crystal, symmetry, case, theory, remark, result, lab value
Mg₆NiMnO₈, #123, 300 K, r²SCAN+U, -, lattice thermal conductivity (κl) along [100] 28 W/m-K; κph ∥ b 28 W/m-K; κph ∥ c 22 W/m-K, -
NbP2S8, P-4n2, -, r2SCAN, -, per-axis rms displacement of Nb atoms from equilibrium at 0 K 0.039 Å; per-axis rms displacement of P atoms from equilibrium at 0 K 0.051 Å; per-axis rms displacement of S atoms from equilibrium at 0 K 0.058 Å, -
In₂GeTe₄, #121, holes, r²SCAN + spin-orbit coupling, "The undoped crystal's own electrons and holes change the coefficient by 10 μV/K or more up to 10¹⁹ per cm³ at 300 K, up to 10²⁰ at 600 K and up to 10²⁰ at 900 K, and the second set's often at heavier doping and lower temperature too. Those values, of which some even have their sign reversed, hang on the gap, and on giving electrons and holes the same relaxation time. r2SCAN usually makes a gap too narrow. HSE06 gives these bands a gap of 0.29 eV", "Seebeck coefficient (1e+18 cm⁻³ doping, 300 K) -19 uV/K; Seebeck coefficient (1e+19 cm⁻³ doping, 300 K) 118 uV/K; Seebeck coefficient (1e+20 cm⁻³ doping, 300 K) 167 uV/K; Seebeck coefficient (1e+21 cm⁻³ doping, 300 K) 37 uV/K", -
black As, -, -, HSE06 + spin-orbit coupling, -, intrinsic c-axis conductivity per unit relaxation time (σc/τ) at T = 300 K 0.0069 ×10¹⁸ per Ω m s; intrinsic c-axis conductivity per unit relaxation time (σc/τ) at T = 600 K 0.23 ×10¹⁸ per Ω m s; intrinsic c-axis conductivity per unit relaxation time (σc/τ) at T = 900 K 1.0 ×10¹⁸ per Ω m s, -
SeO₂, #135, -, r²SCAN+rVV10, without LO-TO splitting, highest phonon wavenumber at q = 0 (without LO–TO splitting) 938 cm^-1, -
Cs2NaBi, P63/mmc, at 300 K, r²SCAN+rVV10, -, phononic part of the thermal conductivity 0.65 W/m-K; κL (isotopically pure) 0.65 W/m-K; lattice thermal conductivity at a grain size of 100 nm 0.54 W/m-K; lattice contribution to the thermal diffusivity 0.73 mm²/s; CV 0.88 MJ/(m³ K); anharmonic phonon linewidth as a percentage of phonon frequency (weighted by heat capacity) 2.9, -
WO₂, #225, -, r²SCAN+U, -, magnetic moment 0.7 μ_B/atom, -
NaB₃H₈, #31, electrons, r²SCAN + spin-orbit coupling, -, "Seebeck coefficient (1e+18 cm⁻³ doping, 300 K) -627 uV/K; Seebeck coefficient (1e+19 cm⁻³ doping, 300 K) -429 uV/K; Seebeck coefficient (1e+20 cm⁻³ doping, 300 K) -233 uV/K; Seebeck coefficient (1e+21 cm⁻³ doping, 300 K) -67 uV/K", -
Cd5(BO3)3F, Cm, electrons, r²SCAN + spin-orbit coupling, -, "Seebeck coefficient (1e+18 cm⁻³ doping, 900 K) -516 uV/K; Seebeck coefficient (1e+19 cm⁻³ doping, 900 K) -320 uV/K; Seebeck coefficient (1e+20 cm⁻³ doping, 900 K) -141 uV/K", -
rhombohedral MoB₂, -, -, r2SCAN, -, resistivity ρa at T = 300 K 13 uOhm cm; c-axis resistivity at 300 K 6.5 uOhm cm, "MoB2 (hexagonal, P6/mmm): resistivity 45 μΩ cm; MoB2 (phase not stated): resistivity 45 μΩ cm (293 K)"
CdZnSeS, P3m1, -, r²SCAN + spin-orbit coupling, "The undoped crystal's own electrons and holes change the coefficient by 10 μV/K or more up to 10¹⁸ per cm³ at 900 K, and the second set's often at heavier doping and lower temperature too. Those values hang on the gap, and on giving electrons and holes the same relaxation time. r2SCAN usually makes a gap too narrow. HSE06 gives these bands a gap of 1.53 eV", electrical conductivity per relaxation time σ/τ of the undoped material at 600 K 0.00015 ×10¹⁸ per Ω m s; electrical conductivity per relaxation time σ/τ of the undoped material at 900 K 0.0080 ×10¹⁸ per Ω m s, -
ThRh₂, #194, -, r²SCAN + spin-orbit coupling, "The undoped crystal's own electrons and holes change the coefficient by 10 μV/K or more up to 10²¹ per cm³ at 300 K, up to 10²¹ at 600 K and up to 10²¹ at 900 K, and the second set's often at heavier doping and lower temperature too. Those values, of which some even have their sign reversed, hang on the overlap, and on giving electrons and holes the same relaxation time. HSE06 gives these bands no gap", intrinsic carrier concentration at 300 K 5.7e+20 per cm³; intrinsic carrier concentration at 600 K 6.5e+20 per cm³; intrinsic carrier concentration at 900 K 8.3e+20 per cm³, -